[PBEsol] (110) Ti2CoPd surface [P4/mmm, tetragonal], 9.9 Å film: density of states within about 0.2 eV of the Fermi energy = 1.196 states/eV per atom, degree of spin polarisation around E_F = 2.15 %, largest atomic spin magnetic moment = 0.070 μ_B
[OFR2] Mg2Zn3Al2 [C2/m], (110) surface, 11.1 Å film: density of states within about 0.2 eV of the Fermi energy = 0.352 states/eV per atom
[HSE06] SrAg2GaGe [I4mm, tetragonal]: density of states within about 0.2 eV of the Fermi energy = 0.322 states/eV per atom
[LDA] (010) PdAuAg4 surface [C2/m, monoclinic], 8.1 Å film: density of states within about 0.2 eV of the Fermi energy = 0.263 states/eV per atom
[PBEsol] (001) B20 PtAl surface [P2_13, cubic], 4.9 Å film (remark: doubtful): density of states within about 0.2 eV of the Fermi energy = 0.394 states/eV per atom
[HSE06] (10-10) Zr3IrRh2Zn3 surface [P-62m, hexagonal], 6.3 Å film: density of states within about 0.2 eV of the Fermi energy = 0.405 states/eV per atom
[MGGAC] ReB2-type ruthenium diboride: density of states within about 0.2 eV of the Fermi energy = 0.359 states/eV per atom
[HSE06] (100) TiMoCu surface [P4/nmm, tetragonal], 7.8 Å film: density of states within about 0.2 eV of the Fermi energy = 0.683 states/eV per atom